Computed values

Crystal, Space group, Case, Functional, Remark, Result
HfTe4, P4/mcc, -, rev-vdW-DF2, -, volume 30.9 Å³ per atom
Ni6Si2B, P-62m, "gap: HSE06, wavelength: 193, period: 100, width: 30, height: 150", an index that was given by hand, with an index that was given by hand, wire-grid polarizer extinction ratio at 193 nm 14.6 dB; transmission of the wire grid at 193 nm 28 %; optical constant n of the film at a wavelength of 193 nm 1.22; Im(ñ) of the film at 193 nm 2.05